Formula & Space group & Case & Functional & Remark & κL at 200 K [W/mK] & κL at 400 K [W/mK] & κL at 600 K [W/mK] \\
\hline
magnesium oxide & - & Li interstitial (Li_i), 1E20 defects/cc, defect charge +1, free-carrier scattering off & r²SCAN + T-matrix and Boltzmann transport & this method missed its lab check on dopants that give free carriers; the defect's scattering is probably a little low & 64.5 & 32.4 & 21.3 \\
silicon & - & substitutional Re impurity (ReSi), 1E20 defects/cc, defect charge -1, free-carrier scattering off & r²SCAN + T-matrix and Boltzmann transport & this method missed its lab check on dopants that give free carriers & 76.5 & 48.1 & 35.8 \\
alpha-alumina & R-3c & Sn replacing Al (SnAl), direction-averaged, q = -1, n_def = 1e20 cm⁻³, carrier-phonon scattering not included & PBEsol (partly with r²SCAN force constants) + T-matrix and Boltzmann transport & the same calculation in r2SCAN missed its lab check on dopants that give free carriers; the defect's scattering is probably a little low; may not be converged in the phonon mesh & 38.6 & 18.9 & 13.1 \\
carbon & Fd-3m & Cl interstitial (Cl_i), 1E20 defects/cc, defect charge -1, free-carrier scattering off & HSE06 (partly with r²SCAN force constants) + T-matrix and Boltzmann transport & the same calculation in r2SCAN missed its lab check on dopants that give free carriers; from a small supercell, whose images affect the defect strongly & 1350 & 519 & 422 \\
wurtzite beryllium oxide & - & As replacing O (AsO), direction-averaged, q = -1, n_def = 1e20 cm⁻³, carrier-phonon scattering not included & r²SCAN + T-matrix and Boltzmann transport & this method missed its lab check on dopants that give free carriers; the defect's scattering is probably a little low; the change in the bonds probably reaches beyond the atoms calculated & 172 & 112 & 83.4 \\
beta-silicon nitride & - & As replacing N (AsN), neutral off-center As on the N 6h site, 1×10²⁰ defects/cm³, directionally averaged & HSE06 (partly with r²SCAN force constants) + T-matrix and Boltzmann transport & the same calculation in r2SCAN missed its lab check; may not be converged in the phonon mesh; this method makes the pure crystal's conductivity far too high & 99.9 & 59.4 & 44.0 \\
zinc-blende GeSi & F-43m & Y on Si's site, ordered model, charge +1, Y relaxed off the site, no free-carrier scattering, 1e20 defects/cm³ & r²SCAN + T-matrix and Boltzmann transport & this method missed its lab check on dopants that give free carriers; rough, as its electronic state depends on the k-points; the real, disordered material conducts heat much less well; sensitive to a small gap between the defect's levels & 40.4 & 25.1 & 19.8 \\
3C-SiC & - & Er-on-C substitution, q = +3, Er relaxed off-site to a vacancy–interstitial-like geometry, no electron–phonon scattering, defect density 1e20 cm⁻³ & PBEsol (partly with r²SCAN force constants) + T-matrix and Boltzmann transport & the same calculation in r2SCAN missed its lab check on dopants that give free carriers; the defect's scattering is probably a little low; may not be converged in the phonon mesh; from a small supercell, whose images affect the defect strongly & 128 & 94.2 & 75.9 \\
zinc-blende InP & F-43m & Y on In's site, neutral, 1e20 defects/cm³ & PBEsol (partly with r²SCAN force constants) + T-matrix and Boltzmann transport & the same calculation in r2SCAN missed its lab check & 30.2 & 16.7 & 11.3 \\
c-boron nitride & - & C replacing B (CB), defect charge -1, C in a relaxed off-site position, scattering by free carriers excluded, 1e20 defects per cm³ & PBEsol (partly with r²SCAN force constants) + T-matrix and Boltzmann transport & the same calculation in r2SCAN missed its lab check on dopants that give free carriers; the defect's scattering is probably a little low & 883 & 367 & 289 \\
aluminum nitride & - & Cl replacing N (ClN), direction-averaged, q = +2, n_def = 1e20 cm⁻³, carrier-phonon scattering not included & HSE06 (partly with r²SCAN force constants) + T-matrix and Boltzmann transport & the same calculation in r2SCAN missed its lab check on dopants that give free carriers; the defect's scattering is probably a little low & 273 & 125 & 85.9 \\
alpha-gallium oxide & - & Mo replacing Ga (MoGa), direction-averaged, q = +3, n_def = 1e20 cm⁻³, carrier-phonon scattering not included & PBEsol (partly with r²SCAN force constants) + T-matrix and Boltzmann transport & the same calculation in r2SCAN missed its lab check on dopants that give free carriers; the defect's scattering is probably a little low; the change in the bonds probably reaches beyond the atoms calculated & 19.0 & 9.40 & 6.44 \\
zinc-blende AlAs & F-43m & Mg on Al's site, charge -1, no free-carrier scattering, 1e20 defects/cm³ & HSE06 (partly with r²SCAN force constants) + T-matrix and Boltzmann transport & the same calculation in r2SCAN missed its lab check on dopants that give free carriers; the defect's scattering is probably a little low & 78.5 & 42.4 & 29.0 \\
indium arsenide & - & Mg replacing In (MgIn), 1E20 defects/cc, defect charge -1, free-carrier scattering off & PBEsol (partly with r²SCAN force constants) + T-matrix and Boltzmann transport & the same calculation in r2SCAN missed its lab check on dopants that give free carriers; the defect's scattering is probably a little low; the change in the bonds probably reaches beyond the atoms calculated; the host's gap nearly or wholly closes in this functional & 21.9 & 10.9 & 7.00 \\
zinc-blende GaAs & F-43m & Sr on Ga's site, charge -1, Sr relaxed off the site, no free-carrier scattering, 1e20 defects/cm³ & r²SCAN + T-matrix and Boltzmann transport & this method missed its lab check on dopants that give free carriers; the defect's scattering is probably a little low; rough, as an atom is too loosely held to be harmonic & 21.5 & 13.5 & 9.94 \\
indium gallium zinc oxide & R3m & Nb replacing Zn (NbZn), ordered host, defect charge +3, defect density 1E20/cm³, carrier scattering of phonons omitted, direction-averaged & HSE06 (partly with r²SCAN force constants) + T-matrix and Boltzmann transport & the same calculation in r2SCAN missed its lab check on dopants that give free carriers; the defect's scattering is probably a little low; the real, disordered material conducts heat much less well & 27.3 & 13.4 & 9.08 \\
bixbyite In2O3 & Ia-3 & Sc on In's site, C2-symmetric In site, neutral, 1e20 defects/cm³ & r²SCAN + T-matrix and Boltzmann transport & this method missed its lab check & 22.1 & 9.44 & 6.25 \\
zinc-blende GaP & F-43m & Sb on P's site, neutral, 1e20 defects/cm³ & HSE06 (partly with r²SCAN force constants) + T-matrix and Boltzmann transport & the same calculation in r2SCAN missed its lab check & 63.7 & 34.6 & 24.5 \\
germanium & - & Si interstitial (Si_i), charge state 0, 1×10²⁰ defects per cm³ & PBEsol (partly with r²SCAN force constants) + T-matrix and Boltzmann transport & the same calculation in r2SCAN missed its lab check; from a small supercell, whose images affect the defect strongly; the host's gap nearly or wholly closes in this functional & 38.5 & 21.9 & 15.3 \\
B3 aluminum phosphide & - & Mg replacing Al (MgAl), 1E20 defects/cc, defect charge -1, free-carrier scattering off & HSE06 (partly with r²SCAN force constants) + T-matrix and Boltzmann transport & the same calculation in r2SCAN missed its lab check on dopants that give free carriers; the defect's scattering is probably a little low & 116 & 55.7 & 36.8 \\
zinc oxide & - & La replacing Zn (LaZn), direction-averaged, q = +1, n_def = 1e20 cm⁻³, carrier-phonon scattering not included & HSE06 (partly with r²SCAN force constants) + T-matrix and Boltzmann transport & the same calculation in r2SCAN missed its lab check on dopants that give free carriers; the defect's scattering is probably a little low & 40.2 & 22.0 & 15.0 \\
gallium nitride & - & Mg interstitial (Mg_i), direction-averaged, q = +2, n_def = 1e20 cm⁻³, carrier-phonon scattering not included & r²SCAN + T-matrix and Boltzmann transport & this method missed its lab check on dopants that give free carriers; the defect's scattering is probably a little low & 194 & 91.2 & 63.1 \\